We ran r2SCAN on Ga-site Zn complexed with the F interstitial in wurtzite GaN in P6₃mc, hexagonal (q = 0, point group C1) (remark: the structure may be metastable in r2SCAN) and found that its bond length F-N (at the defect, 72-site cell, one k-point) is 1.526 Å and its net spin moment is 0 μB.
When an F atom (bonded to N; one of 3 alike) of intact adsorbed NF3 on bare monoclinic-phase ZrO₂ (1̄11) substrate (adsorption density 0.75 nm⁻²) is calculated with r²SCAN+rVV10 (remark: at best metastable, as a reacted form is lower), the bond length F-N is 1.38 Å and the height above the adsorbate-free surface's top heavy atom is 1.7 Å.